Computed values

* Zn3SbI3 (Pm, no. 6), neutral Zn on the Sb site (Zn(Sb)), 28-atom cell, from the pure elements: r²SCAN defect formation enthalpy ΔHf 2.45 eV
* W2RuNi, (100)-oriented film, about 8 Å thick ({110} on the underlying tetragonal axes), with Co for the outermost Ni: HISS work function Φ 4.70 eV
* RbScO2, (110) film, about 10 Å thick (on the ordered crystal's own axes), with K for the outermost Rb: r²SCAN ionization potential (IP) 4.66 eV
* KRh2P2 (I4/mmm, no. 139): MS-B86bl N(E) within ~0.2 eV of EF 0.278 states/eV per atom